Simulation summary

Task: estimate the rev-vdW-DF2 result for ordered BaZr0.5Ti0.5O3 (Fm-3m).
Answer: theoretical Eg^dir 2.422 eV

Q: What does GGA-PBEsol give for a two-dimensional (2D) nanosheet of WSSe (ε_biax = -1.5% in plane) (remark: without LO-TO splitting)?
A: The highest optical phonon frequency at Γ is 425 cm-1.